r²SCAN run on Co3Ag2Cu2 (R3m), Ni substituting for Cu (site 2 of 2), 25% Ni finished: lattice parameter a = 2.632 angstrom, cell length c = 45.31 angstrom, average of the 12 shortest interatomic distances from the doping site = 2.612 angstrom, volume change per atom = -0.627 %